| Formula | Case | Theory | Remark | EC − EF at the interface that the polarisation points away from [eV] | Electron barrier height for polarization directed toward the interface [eV] | Hole barrier height for polarization directed away from the interface [eV] | Hole barrier height for polarization directed toward the interface [eV] |
|---|---|---|---|---|---|---|---|
| a shorted capacitor of polar (Pca21) Hf0.5Zr0.5O2 (111) between Ru(0001) electrodes | 6 cation planes thick, ordered alloy, hcp Ru strained to fit the film, abrupt single-domain model, polarization counted from cubic fluorite, with 1/4 O removed for each outermost cation at its top interface, polarized toward the top interface | HSE06 band edges on the r2SCAN+rVV10 line-up | this method missed its lab check | 2.22 | 2.29 | 3.52 | 3.45 |
| MFM capacitor at V = 0 (film: Pca21 Hf0.5Zr0.5O2 (001), both electrodes: W (110)) | 8 cation planes thick, ordered alloy, bcc W strained to fit the film, abrupt single-domain model, polarization counted from cubic fluorite, with Ti in place of all the outermost cations at its top interface, polarized away from the top interface | LDA on r2SCAN+rVV10 geometries | the same calculation in HSE06 missed its lab check | 1.52 | 1.61 | 2.51 | 2.42 |
| wurtzite AlN(0001) sandwiched between short-circuited Ru(0001) electrodes | 6 cation planes thick, hcp Ru strained to fit the film, abrupt single-domain model | PBEsol on r2SCAN+rVV10 geometries | the same calculation in HSE06 missed its lab check; the film is so thin that its interfaces distort its middle; sensitive to the k-mesh | 2.53 | 2.72 | 1.69 | 1.51 |
| MFM capacitor at V = 0 (film: Pca21 Hf0.5Zr0.5O2 (001), both electrodes: Mo (110)) | 8 cation monolayers of ordered alloy, misfit taken up by straining the bcc Mo, abrupt interfaces, no domain walls, 1/6 ML of O added at the top interface (ML = one per outermost cation), upward polarization referred to cubic fluorite | HSE06 band edges on the r2SCAN+rVV10 line-up | this method missed its lab check | 2.07 | 1.96 | 3.71 | 3.82 |